DFT results

NaLu5C2O4 (space group C2/m) was studied in r2SCAN, where its volume equals 14 Å³/atom.
Within r2SCAN+U, Y2FeSbO7 (space group Imma) is found to have a volume of 12 Å³/atom.